DFT results

HSE06-D3//r2SCAN+rVV10 run on MoCl5 adsorbed on F-terminated Si(100)-(2×1) with one F per dimer atom, coverage 0.85 per nm², reacted: split into MoCl4 (on Si) and Cl (on Si), 1 Mo-Cl bond opened (remark: not checked against measurements; other products may be lower) finished: reactive adsorption energy E_ads vs. gas-phase adsorbate (more negative = stronger binding) = -0.92 eV
r2SCAN+rVV10 run on AlMe2(OiPr) adsorbed on fluorinated bixbyite In2O3(111), with 3.4 bridging F per nm², coverage 0.56 per nm², reacted: split into AlC4H10O (on F, In and O) and CH3 (on O), 1 Al-C bond opened (remark: not checked against measurements; electrons probably enter the slab's conduction band, so it's sensitive to the cell and method; counts from the monomer, though the vapour can be largely dimers; other products may be lower) finished: reactive adsorption energy E_ads vs. gas-phase adsorbate (more negative = stronger binding) = -3.33 eV
RPBE run on NO adsorbed on bare θ-TaN(0001), ending in Ta, coverage 1.12 per nm², reacted: split into N (on Ta) and O (on Ta), 1 N-O bond opened (remark: the same calculation in r2SCAN+rVV10 missed its lab check; the surface is metastable, as it has a lower form; other products may be lower) finished: reactive adsorption energy E_ads vs. gas-phase adsorbate (more negative = stronger binding) = -8.19 eV
RPBE-D3//r2SCAN+rVV10 run on AlEt3 adsorbed on bare AlN(10-10), coverage 1.08 per nm², reacted: split into AlC4H10 (on Al and N) and C2H5 (on Al), 1 Al-C bond opened (remark: not checked against measurements; counts from the monomer, though the vapour can be largely dimers; other products may be lower) finished: reactive adsorption energy E_ads vs. gas-phase adsorbate (more negative = stronger binding) = -3.66 eV
HSE06-D3//r2SCAN+rVV10 run on hexafluorobutadiene adsorbed on Si0.5Ge0.5(100), with OH on each dimer's Si and H on its Ge, on alternate sides of the row, coverage 0.82 per nm², reacted: 1 of its C on 1 Ge, 1 of its C on 1 Si, inserted into a surface bond, and in the surface 1 Ge-Si bond opened (remark: not checked against measurements; one random arrangement of the alloy; other products may be lower) finished: reactive adsorption energy E_ads vs. gas-phase adsorbate (more negative = stronger binding) = -1.16 eV
r2SCAN+rVV10 run on H2 adsorbed on bare rutile SnO2(110), coverage 0.78 per nm², reacted: split into H (on O) and H (on Sn), 1 H-H bond opened (remark: depends on the slab's thickness; other products may be lower) finished: reactive adsorption energy E_ads vs. gas-phase adsorbate (more negative = stronger binding) = -1.33 eV
RPBE-D3//r2SCAN+rVV10 run on BCl3 on the unhydroxylated, clean rutile GeO2(110) slab, coverage 0.93 per nm², reacted: split into BCl2 (on O) and Cl (on Ge), 1 B-Cl bond opened (remark: not checked against measurements; depends on the slab's thickness; other products may be lower) finished: reactive adsorption energy E_ads vs. gas-phase adsorbate (more negative = stronger binding) = -1.60 eV
r2SCAN+rVV10 run on CF2 adsorbed on hydroxylated α-Al2O3(0001), with 5.1 terminal OH and 5.1 bridging OH per nm², coverage 0.73 per nm², reacted: CHF2 (with H from the surface, on O) (remark: not checked against measurements; other products may be lower) finished: reactive adsorption energy E_ads vs. gas-phase adsorbate (more negative = stronger binding) = -3.26 eV
RPBE-D3//r2SCAN+rVV10 run on SiH(NMe2)3 adsorbed on bare monoclinic HfO2(001), coverage 0.95 per nm², reacted: split into SiC4H13N2 (on Hf and O) and C2H6N (on Hf), 1 Si-N bond opened (remark: not checked against measurements; the surface is metastable, as it has a lower form; other products may be lower) finished: reactive adsorption energy E_ads vs. gas-phase adsorbate (more negative = stronger binding) = -2.63 eV
r2SCAN+rVV10 run on PH3 adsorbed on the clean Ni(100) surface, coverage 1.04 per nm², reacted: split into P (on Ni) and 3 × H (on Ni), 3 P-H bonds opened (remark: this method missed its lab check; other products may be lower) finished: reactive adsorption energy E_ads vs. gas-phase adsorbate (more negative = stronger binding) = -3.99 eV
HSE06-D3//r2SCAN+rVV10 run on SiHMe3 adsorbed on Ge(100)-(2×1), with one OH and one H on each dimer, and every OH on the same side of the row, coverage 0.78 per nm², reacted: split into SiC3H10O (with OH from the surface, unbound) and H (on Ge), 1 Si-H bond opened (remark: not checked against measurements; other products may be lower) finished: reactive adsorption energy E_ads vs. gas-phase adsorbate (more negative = stronger binding) = -1.50 eV
rev-vdW-DF2//r2SCAN+rVV10 run on Hf(NMe2)4 adsorbed on fluorinated anatase TiO2(101), with 5.2 terminal F and 5.2 bridging F per nm², coverage 0.86 per nm², reacted: its Hf on 2 F, rearranged, and in the adsorbate 1 N-N bond formed (remark: not checked against measurements; electrons probably enter the slab's conduction band, so it's sensitive to the cell and method; other products may be lower) finished: reactive adsorption energy E_ads vs. gas-phase adsorbate (more negative = stronger binding) = -2.37 eV